CaClO2Y (C2/m), (010) slab, 7.9 Å film by LDA (remark: doubtful: it includes the strain energy of another functional's geometry) → γ_surf 0.9 J/m2
Cd2Mg2S3Se (Cm), (010) slab, 8.2 Å film by r2SCAN+D3(BJ)-ATM → EA 3.6 eV
MgLaAg (P-62m) by LAK → calculated electronic band gap 0.0 eV
Cu6Ga6Zr (C2/m), neutral Ga monovacancy (V(Ga)) (site 1 of 3), 26-atom cell by r²SCAN → electronic DOS in a window of about ±0.4 eV centered on the Fermi energy 0.335 states/eV per atom
Al2CoCu3Hf2 (P3m1), neutral Hf monovacancy (V(Hf)) (8-fold site), 32-atom cell, from the pure elements by OFR2 (remark: doubtful: it includes the strain energy of another functional's geometry) → defect formation energy 3.5 eV
CHf2N4 (P-3m1), (11-20) slab, 3.5 Å film by HISS+SOC → EA 2.7 eV
CdGaNO (Pca2_1), (110) slab, 8.9 Å film by optB86b-vdW (remark: doubtful: it includes the strain energy of another functional's geometry) → γ_surf 1.6 J/m2
BCaGaO6Sn (R3) by GGA-PBEsol → static k value 13
Ta2SnO6 (C2/c), Pb substituting for Sn, 1 in 4 by HSE → calculated largest spacing between adjacent energy levels near the Fermi level 3.270 eV, calculated E_LUMO − E_HOMO 3.270 eV
AlGa2Pt4Y (R-3m), In dopant on an Al site (In(Al)), 1 in 4 by LAK → electronic DOS in a window of about ±0.4 eV centered on the Fermi energy 0.258 states/eV per atom
F6PdTl2 (P-3m1), (10-11) slab, 10.4 Å film by r2SCAN+SOC → E_vac − E_VBM 7.8 eV
IrSn (P-3m1), Ge substituting for Ir, 1 in 18 by BEEF-vdW (remark: doubtful: it includes the strain energy of another functional's geometry) → ΔE_sub 0.8 eV
Ge2MgSc2 (P4/mbm), (100) slab, 13.9 Å film by LDA → work function φ 3.4 eV
AsGa6In2P7 (Cm), neutral Ga monovacancy (V(Ga)) (site 2 of 4), 32-atom cell, from the pure elements by HSE (remark: doubtful: it includes the strain energy of another functional's geometry) → defect formation energy 4.5 eV
Ag3BaSn (I4mm), (100) slab, 9.9 Å film by r2SCAN+rVV10+SOC (remark: doubtful: it includes the strain energy of another functional's geometry) → γ_surf 0.9 J/m2
H6Li2O6Pt (P-3), two-dimensional structure, 1 layer by HSEsol → calculated electronic band gap 4.9 eV